1. amorphous indium gallium zinc oxide with an atomic ratio of In:Ga:Zn = 2:1:2, Ga atom (neighbours O at 1.84, 1.91, 2.07 and 2.20 Å; H at 1.68 Å; nearest metal Zn at 2.91 Å; 1.68 Å from the defect) at an O vacancy holding one H (charge +1; as H on metal; the missing O was bonded to 1 In, 1 Ga and 1 Zn; nearest metals Ga at 1.8 Å, Zn at 1.9 Å, In at 2.2 Å, In at 3.5 Å and Ga at 3.5 Å): HSE06 on r2SCAN geometries (remark: such values missed their lab check; a learned potential made the glass) ⁷¹Ga quadrupolar coupling constant C_Q -20.8 MHz, η (EFG) 0.81
2. elementary step CH3CH(CH3)NCHC* + * → CH3C(CH3)NCHC* + H* on CoSi2(111) with Si termination: optB88-vdW//rev-vdW-DF2 (remark: the same calculation in rev-vdW-DF2 missed its lab check) activation energy from the adsorbed reactant 1.32 eV
3. fluorine-on-oxygen substitutional defect in InGaZnO4 (amorphous, low density, 4.75 g/cm³), averaged across sites: HISS (remark: a learned potential made the glass; not checked against measurements) V_O filling energy per ½F2 (charge 0 vacant, +1 occupied, ε_F at the CBM, negative if energy is released) -4.20 eV
4. Al2Cu (space group No. 140), vacancy-mediated migration of Fe, replacing aluminum, paired with a vacancy on the Al sublattice, rich limits from elemental solids or vacancy formation energy falling to zero, secondary compounds ignored: optB86b-vdW on r2SCAN geometries (remark: the same calculation in r2SCAN missed its lab check; an upper bound; a lower path may be missing; diffusion in real samples may be far faster) activation energy for diffusion including vacancy formation in the copper-rich limit 1.83 eV, activation energy for diffusion including vacancy formation in the aluminum-rich limit 2.07 eV
5. bcc W(110)/Si/bcc W(110) junction with 7 Si atoms per nm², bottom-to-top order, close-packed directions parallel: r²SCAN (remark: an idealized interface; a lower structure may exist) Bader charge per area on the Si (positive = electron loss) -2.7 e/nm²
6. methylated amorphous SiO2 (a model of SiOCH), with 2.8 Si-CH3 and 1.4 OH per nm², reaction AcOH → OAc* + H* (by O-H scission, opening one of the surface's Si-O bonds; AcOH = acetic acid), 1.45 nm² cell: optB88-vdW//r2SCAN+rVV10 (remark: r2SCAN+rVV10 missed its lab check on barriers; one patch of a glass that a learned potential made; the slab may have a lower form) saddle-point energy relative to the isolated reactants 0.70 eV
7. interstitial O atom at the asymmetric 53° (12 -10 -2 3)/(-4 -6 10 13) GB in hcp Ru, 161 sites prescreened with a machine-learned potential, this one at rank 83 from the most stable, 0.77 solute atoms per square nanometre: r²SCAN minimum O-Ru internuclear distance 1.96 angstrom, net Bader charge of the O solute atom -0.97 e, Voronoi volume of the oxygen solute atom 10.5 Å^3
8. SiMe3(OEt) adsorbed on Si(100)-(2×1), with one OH and one H on each dimer, and every OH on the same side of the row, 0.85 intact molecules per nm²: HSE06-D3//r2SCAN+rVV10 (remark: not checked against measurements) E_ad (negative values indicate attraction to the surface) -0.77 eV
9. amorphous Ga-Zn-O with Ga:Zn = 1:1, metal with a share of the trapped electrons at an O vacancy holding one H (charge -1; with two electrons trapped on metals): r2SCAN ΔSCF (remark: not checked against measurements; a learned potential made the glass; without the cell's charged background, about 0.2 eV higher per unit of positive charge; most sites are probably less stable than at charge +1) Ga 2p binding energy minus its mean value in the defect-free film (averaged over 8 Ga sites) -0.64 eV, Ga 2p CLS (min. of 8 Ga sites, site BE minus average Ga BE in the defect-free film) -1.13 eV, Ga 2p BE shift vs. the defect-free film's Ga mean (highest of 8 sites occupied by Ga) -0.34 eV, Zn 2p binding energy minus its mean value in the defect-free film (averaged over 4 Zn sites) -0.03 eV, Zn 2p CLS (min. of 4 Zn sites, site BE minus average Zn BE in the defect-free film) -0.48 eV, Zn 2p BE shift vs. the defect-free film's Zn mean (highest of 4 sites occupied by Zn) 0.31 eV
10. the reaction Ta(N(CH3)2)2N* + H* → Ta(N(CH3)2)N* + HN(CH3)2* on N-terminated ε-TaN(10-11): rev-vdW-DF2 (remark: this method puts whole depositions too far uphill) surface reaction energy ΔE, each adsorbate in its own cell 1.24 eV
11. gas-phase reaction SI2 → SI + I: PBE0-D3(BJ) (remark: not checked against measurements; spin-orbit coupling is treated only roughly) bond dissociation enthalpy at 298 K 153.6 kJ mol⁻¹, molar reaction entropy Δ_rS_m at 298 K and 1 bar 114 J/(mol K)
12. amorphous indium gallium zinc oxide with an atomic ratio of In:Ga:Zn = 5:1:3, O atom (bonded to 3 In and 1 Zn; 3.28 Å from the defect) at interstitial H (charge +1; as a hydroxyl; nearest metals In at 2.3 Å, In at 2.5 Å, In at 2.6 Å, Ga at 2.6 Å and In at 3.2 Å): LAK on r2SCAN geometries (remark: such values missed their lab check; a learned potential made the glass) oxygen-17 quadrupolar coupling C_Q -1.43 MHz
13. gaseous IrCl(CO)3, name: tricarbonylchloroiridium: binary-encounter-Bethe (BEB) theory on Hartree-Fock orbitals with an ωB97M-V threshold (remark: not checked against measurements; Hartree-Fock's electronic state may differ from DFT's) σ_ion (total, electron impact, 10 eV) 0.134 Å², σ_ion (total, electron impact, 12 eV) 0.683 Å², σ_ion (total, electron impact, 15 eV) 2.24 Å², σ_ion (total, electron impact, 20 eV) 4.90 Å², σ_ion (total, electron impact, 30 eV) 9.79 Å², σ_ion (total, electron impact, 50 eV) 14.3 Å²
14. hydrogen-free silicon oxycarbide glass with 9 atomic percent carbon (simulated as Si42C10O64), reaction Si-O + HCl → Si-Cl + H-O of one molecule with one Si-O bond, for one representative 1.66 Å Si–O bond, attacked Si coordinated by 3 O and 1 C, leaving O by 2 Si, Si–O–Si angle 129°: r2SCAN+rVV10 (remark: barely checked against measurements; the glass is a bond-switching model; probably about 0.2 eV too low, to judge by coupled cluster on molecules) saddle-point energy (isolated molecule + pristine glass taken as zero) 1.76 eV, E_a (from the molecule's lowest state next to the bond) 2.19 eV
15. single Pt adatom on a free-standing h-BN monolayer containing a single N vacancy: RPBE on r2SCAN+rVV10 geometries (remark: not checked against measurements; leaving the opening costs more) E_a for penetration of the sheet from above, from the landing site 4.14 eV, out-of-plane diffusion barrier across the sheet from the bottom side, from the landing site 4.14 eV
16. ceria (CeO2), As interstitial, growth conditions chosen to minimise the dopant's formation energy, As chemical potential 0 eV referenced to the element: r2SCAN with HSE06 band edges (remark: a lower state may be missing; an unsure finite-size correction; not checked against measurements) formation energy E_f of the defect with charge +5 for a Fermi level at the top of the valence band -5.66 eV, formation energy E_f of the defect with charge +4 for a Fermi level at the top of the valence band -3.86 eV